DFT results

Crystal & Space group & Method & Result \\
\hline
C24H18Cl4N2O8 & P-1 & r²SCAN+rVV10 & average Bader charge of C 0.40 e; average Bader charge of H 0.21 e; average Bader charge of O -1.20 e; average Bader charge of N -1.37 e; average Bader charge of Cl -0.24 e \\
Li3Sr2PaSe6 & C2/m & r²SCAN+SOC & r2SCAN+SOC band gap 1.73 eV \\
MnCu$_{2}$Cs$_{3}$Cl$_{8}$ & P2$_{1}$/m, monoclinic & r²SCAN+U+rVV10 & Cu–Cl nearest-neighbor distance 2.16 Å; Mn–Cl nearest-neighbor distance 2.49 Å; Cs–Cl nearest-neighbor distance 3.27 Å \\
Rh3Zn2Ga & P-3m1 & r2SCAN meta-GGA & average Bader charge of Rh -0.54 e; average Bader charge of Zn 0.49 e; average Bader charge of Ga 0.64 e \\
Pt$_{5}$Pd$_{5}$Mg$_{2}$ & C2/m, monoclinic & r2SCAN meta-GGA & Bader volume averaged over Mg sites 5.1 Å3; Bader volume averaged over Pd sites 15.8 Å3; Bader volume averaged over Pt sites 18.5 Å3 \\
Ag$_{3}$Br$_{2}$Cl$_{3}$ & Cm, monoclinic & r²SCAN+rVV10 & electron DOS effective mass 2.1 m₀; electron effective density of states (Nc) at 300 K 7.8e+19 cm⁻³; energy difference between the first and second conduction bands 0.03 eV; hole effective mass 1.6 m₀; hole density-of-states effective mass 4.7 m₀; VB effective density of states at 300 K 2.6e+20 cm⁻³ \\
RhMnGe & Ima2, orthorhombic & r2SCAN meta-GGA & Bader volume averaged over Mn sites 11.4 Å3; Bader volume averaged over Rh sites 17.4 Å3; Bader volume averaged over Ge sites 15.2 Å3 \\
Y$_{5}$LuS$_{6}$ & C2/m, monoclinic & HSE06 hybrid DFT & calculated bandgap energy 0.00 eV \\
BaMn3Ti18O38 & P-1 & HSE06 hybrid DFT & calculated smallest direct gap 1.06 eV \\
BiLi$_{2}$K & Pmmn, orthorhombic & r²SCAN+rVV10 & volume per atom 28.5 Å3/atom \\
PtRb$_{2}$Br$_{3}$Cl & Amm2, orthorhombic & r²SCAN+rVV10 & energy above the convex hull 48 meV per atom; E$_{coh}$ 3.30 eV per atom; ρ 4.41 g/cc; DFT+SOC formation energy -1.356 eV per atom \\
Tb$_{2}$O$_{2}$Te (terbium oxytelluride) & I4/mmm, tetragonal & r2SCAN meta-GGA & occupation n_5d per Tb atom 1.4; normalized first moment of the occupied Tb 5d projected density of states about the VBM -4.08 eV; occupation n_2p per O atom 4.9; normalized first moment of the occupied O 2p projected density of states about the VBM -4.05 eV; occupation n_5s per Te atom 1.7; normalized first moment of the occupied Te 5s projected density of states about the VBM -10.53 eV \\
Sc3Rh4Bi & R-3m & r2SCAN meta-GGA & occupation n_6p per Bi atom 3.5; centroid of the occupied Bi 6p PDOS (E$_{F}$ = 0) -4.14 eV \\
Fe$_{2}$Mo$_{3}$O$_{12}$ (ferric molybdate) & P$\bar{1}$, triclinic & r²SCAN+U & incompressibility 51 GPa \\
ScCa$_{2}$SbO$_{6}$ & P2$_{1}$/m, monoclinic & r2SCAN meta-GGA & electric field gradient V$_{zz}$ at Sc -5.96 ×10²¹ V/m²; scandium electric field gradient (EFG) asymmetry parameter 0.04; magnitude of the Sc quadrupole coupling constant 31.7 MHz; highest Sc NQR frequency 6.80 MHz; electric field gradient V$_{zz}$ at Sb 16.3 ×10²¹ V/m²; antimony electric field gradient (EFG) asymmetry parameter 0.13 \\
Li$_{6}$Zn$_{3}$B$_{4}$O$_{12}$ & P$\bar{1}$, triclinic & r2SCAN meta-GGA & first-order pressure coefficient of the electronic gap 56.8 meV/GPa; calculated slope of E$_{g}$ versus the natural logarithm of volume -4.16 eV; calculated direct band gap deformation potential ∂E$_{g}$,dir/∂ln V -4.21 eV; B 73.1 GPa \\